DFT-PBEsol run on tetragonal Zr4NbGe2Si in I4/mcm finished: magnetic moment per atom = 0.0 μB per atom
DFT-PBEsol run on α-WB finished: magnetic moment per atom = 0.0 μB per atom